compound; symmetry; functional; Hill shear modulus [GPa]; VRH Young's modulus [GPa]; single-crystal elastic constant C11 [GPa]; single-crystal elastic constant C12 [GPa]; single-crystal elastic constant C13 [GPa]; single-crystal elastic constant C33 [GPa]; lab value
Hg4CdTe5; No. 119; Stillinger-Weber (force field); 15.44; 41.31; 65.03; 27.50; 34.60; 57.84; Hg0.8Cd0.2Te (alloy, F-43m): Young's modulus = 48.1 GPa (single crystal, (111) face, Bridgman-grown)